Calculated properties

With MACE-MPA-0 (machine-learned potential), we obtain for Mg3IrO6 in R-3 ((0001) plane strained biaxially by -1%) a mean atomic volume of 11.1 A^3/atom.

Calculations on Hf2IrPdSi2 in P2_1/c with DFT (r2SCAN) yield a mean atomic volume of 15.8 A^3/atom.

With DFT (r2SCAN), we obtain for MgNb2S4 in Imm2 (under 4 GPa pressure) a mean atomic volume of 17.8 A^3/atom.

Calculations on MgPbSSe in P-6m2 ((0001) plane strained biaxially by +1.6%) with DFT (LDA) yield a mean atomic volume of 22.8 A^3/atom.

Calculations on C14H20AgF12N2O2 in P2/c with r2SCAN+D4 yield a mean atomic volume of 9.7 A^3/atom.

With DFT-PBEsol, we obtain for In4Ga3P5As2 in R3m a mean atomic volume of 19.3 A^3/atom.

With r2SCAN+D3(BJ), we obtain for Si2CO6 in C2 ((001) plane strained biaxially by +1%) a mean atomic volume of 10.3 A^3/atom.

With optB88-vdW, we obtain for GaAs5 in Cc (under 4 GPa pressure) a mean atomic volume of 21.8 A^3/atom.

Calculations on TiFe2Zn in P4/mmm with r2SCAN+rVV10 (remark: doubtful) yield a mean atomic volume of 13.0 A^3/atom.

With EAM (force field), we obtain for CoNi3Ag4 in R3m a mean atomic volume of 14.4 A^3/atom.

Calculations on Ca2Pd3AgGa4 in P-4m2 (-1% biaxial strain in the (001) plane) with DFT (r2SCAN) yield a mean atomic volume of 19.0 A^3/atom.

With r2SCAN+rVV10, we obtain for PtNi8 in I4/mmm (no spin) a mean atomic volume of 10.9 A^3/atom.

With DFT-PBEsol, we obtain for In7P5Sb2 in R3m a mean atomic volume of 27.9 A^3/atom.

Calculations on HfFe5 in F-43m ((001) plane strained biaxially by +1%) with PET-OMat-S (machine-learned potential) yield a mean atomic volume of 13.0 A^3/atom.

Calculations on Sr2Zn3Ga4Pb in P-4m2 (uniaxial [110] strain of -0.8%) with DFT-PBEsol yield a mean atomic volume of 21.4 A^3/atom.

Calculations on Y3As2Bi in P-3m1 (P3m1 ordering, 33% unlike pairs) with DFT-PBEsol yield a mean atomic volume of 25.8 A^3/atom.